Simulation summary

Within r²SCAN+rVV10, TiGe₂ (010) on a BaMg₂P₂ (101̄1) substrate, fit 3 (remark: this method failed a lab check: work of separation) is found to have a work of separation of 0.853 J/m².
the MgSc₂S₄ (110)/LiBr (110) heterojunction, fit 2 was studied in r²SCAN+rVV10 with HSE06 band edges, where its valence offset (film less substrate) equals 0.411 eV and its conduction offset (film less substrate) equals -3.11 eV.
4H-SiC with an a-Ti₀.₇Hf₀.₃O₂ overlayer was studied in r²SCAN with hybrid band edges (remark: a learned potential made the glass), where its hole barrier equals 2.00 eV.
Within r²SCAN+rVV10 with HSE06 band edges, the cubic GeTe (100)/Ba₂SnO₄ (001) heterojunction, fit 2 is found to have a valence offset (film less substrate) of 2.79 eV and a conduction offset (film less substrate) of -1.35 eV.
InGaP₂ (100) [zincblende (110)] on a LaCuO₂ (011̄2) substrate, fit 2 was studied in r²SCAN+rVV10, where its work of separation equals 0.695 J/m², its shortest distance across equals 2.17 Å and its interface dipole equals 1.07 eV.
MgAg (100) on a cubic TaN (100) substrate was studied in r²SCAN+rVV10, where its work of separation equals 1.47 J/m², its shortest distance across equals 2.36 Å and its contact potential equals 1.14 eV.
an AlLu gate electrode on a-HfO₂ was studied in r²SCAN (remark: a learned potential made the glass; this method failed a lab check: effective work function on HfO₂), where its effective work function equals 3.33 eV.
R-3m Ba3Nb2O8(01-12) on I-42d CuInSe2(110) was studied in r²SCAN+rVV10, where its work of separation equals 0.813 J/m², its shortest distance across equals 2.07 Å and its interface dipole equals -1.71 eV.
the trigonal La₂O₃ (011̄1)/CaZnF₄ (001) heterojunction was studied in r²SCAN+rVV10 with HSE06 band edges, where its valence offset (film less substrate) equals 3.49 eV and its conduction offset (film less substrate) equals 0.936 eV.
A (331)-oriented surface of ordered In₀.₈₇₅Ga₀.₁₂₅P (F4̄3m, cubic) was studied in r²SCAN+rVV10 (remark: may be polar), where its surface energy equals 1.04 J/m².
rhombohedral InSe (0001) on a MoSe₂ (0001) substrate was studied in r²SCAN+rVV10, where its work of separation equals 0.266 J/m², its shortest distance across equals 3.57 Å and its interface dipole equals 0.0153 eV.
Within r²SCAN+rVV10, Ga (001) on a HfSe₃ (001) substrate (remark: this method failed a lab check: work of separation) is found to have a work of separation of 0.744 J/m².
Within HSE06 with spin–orbit coupling, the In0.9375Al0.0625As0.125P0.875/AlSb0.5As0.5 heterojunction, (001) orientation, at the in-plane lattice constant of AlSb0.5As0.5 is found to have an electron barrier from the first layer into the second of 0.594 eV, a hole barrier from the first layer into the second of -0.344 eV, a computed first layer's gap of 1.32 eV and a computed second layer's gap of 1.57 eV.
PtSeS on Mo0.75W0.25Te2 was studied in HSE06 with r²SCAN's spin-orbit shift, where its computed lower sheet's gap equals 1.33 eV and its computed upper sheet's gap equals 2.11 eV.
Within r²SCAN+rVV10, P21/m V2O5(001) on F-43m BN(110) is found to have a work of separation of 0.537 J/m², a shortest distance across of 1.51 Å and an interface dipole of 0.369 eV.
Within a dielectric-dependent hybrid with spin–orbit coupling, the Sr₀.₅Pb₀.₅Zr₀.₂₅Ti₀.₇₅O₃/KNbO₃ heterojunction, (001) orientation, at the in-plane lattice constant of SrTiO₃ is found to have a hole barrier from the first layer into the second of 0.980 eV, a computed first layer's gap of 2.58 eV and a computed second layer's gap of 2.98 eV.
Ni₃FeSe₄ (P3̄m1, trigonal) was studied in r²SCAN, where its largest atomic moment equals 3.26 μB, its magnetisation equals 0.179 T and its size of the spin polarisation at Fermi level equals 69 %.
Within dielectric-dependent PBE0, GaN with an a-Al₀.₈Be₀.₂O₁.₄ overlayer (remark: a learned potential made the glass) is found to have a computed insulator gap of 7.33 eV.
Within r²SCAN+rVV10, TiAl (101) on top of rhombohedral trifluoride-structured AlF₃ (112̄0) (remark: this method failed a lab check: a work of adhesion's change between two substrates) is found to have a work of separation of 0.800 J/m², a work of adhesion (at most twice the metal's surface energy) of 0.804 J/m² and a contact angle of 127 degrees.
Within r²SCAN+rVV10 with HSE06 band edges, an Au (111) contact on Bi₂O₂Te (101), fit 3 (remark: this method failed a lab check: a barrier's change between two metals on one substrate) is found to have a hole barrier of 0.639 eV.
Cu (110) on an YNiSb (110) substrate was studied in r²SCAN+rVV10, where its shortest distance across equals 2.49 Å and its interface dipole equals 0.809 eV.
Within r²SCAN+rVV10, CoBe₃ (Fm3̄m, cubic) is found to have a computed band gap of 0.00 eV.
Within r²SCAN+rVV10 with HSE06 band edges, I4/mmm WSi2(001) on P21/c La2SiO5(100), fit 2 (remark: this method failed a lab check: a barrier's change between two metals on one substrate) is found to have an electron barrier of 1.95 eV and a hole barrier of 4.29 eV.
Pt (110) on an AgGaS₂ (101) substrate was studied in r²SCAN+rVV10, where its shortest distance across equals 2.24 Å and its interface dipole equals -0.203 eV.